β-Si$_3$N$_4$(0001) passivated by 6.0 NH$_2$ and 6.0 NH per nm², etch step (*N)SiF3 + NH3(g) → *NH + SiF3(NH2)(g) (NH3 breaking the last Si-N back bond; once the site has reacted with 2 HF), lateral cell area of 1.50 nm² by r2SCAN+rVV10 (remark: the saddle covers only a later part of the step) => zero-point correction to the activation barrier (from the adsorbed state) 0.04 eV, zero-point correction to the transition-state energy (relative to the separated reactants) 0.13 eV
hydroxylated anatase TiO2(001), with 4.7 terminal OH per nm², reaction O-Ti(NMe2)3* + H2O → O-Ti(NMe2)2(OH)* + HNMe2 (co-reactant's ligand exchange; following O-H* + Ti(NMe2)4 → O-Ti(NMe2)3* + HNMe2; the grafted Ti is bonded to one O of the surface), 1.28 nm² cell by r2SCAN+rVV10 => zero-point correction to the activation barrier (from the adsorbed state) -0.11 eV, zero-point correction to the transition-state energy (relative to the separated reactants) -0.01 eV, zero-point correction to the adsorption energy before reaction 0.10 eV, zero-point correction to the reaction energy (from the separated reactants to the separated products) 0.07 eV
amorphous SiO$_2$ with a surface OH concentration of 4.1 × 10¹⁴ cm⁻², etch step (*O)SiF3 + HF(g) + NH3(g) → *OH + NH3(g) + SiF4(g) (HF breaking the last Si-O back bond, with NH3 as the proton's relay; once the site has reacted with 2 HF), reactant-state bonds at one Si centre: r(Si–F) = 1.56/1.57/1.57 Å, r(Si–O) = 1.60 Å, cell area = 1.45 nm² by r2SCAN+rVV10 (remark: one patch of a glass that a learned potential made; one site of one small amorphous model; the surface is metastable, as it has a lower form) => zero-point correction to the activation barrier (from an intermediate) -0.12 eV, zero-point correction to the transition-state energy (relative to the separated reactants) 0.16 eV, zero-point correction to the co-adsorption energy of both molecules before reaction 0.16 eV, zero-point correction to the reaction energy (from the separated reactants to the separated products) 0.08 eV
Si0.5Ge0.5(100)-(2×1), with one Cl on each dimer atom, etch step (*Ge)SiCl3 → *GeCl + SiCl2(g) (SiCl2 leaving; once the site has reacted with 2 HCl), at the Si that starts bonded to Cl at 2.03, Cl at 2.03, Cl at 2.04 and Ge at 2.43 Å, whose 2.03 Å bond breaks, whose 2.43 Å bond breaks, 1.22 nm² cell by r2SCAN+rVV10 (remark: includes the strain of a crowded layer; one random arrangement of the alloy) => zero-point correction to the activation barrier -0.05 eV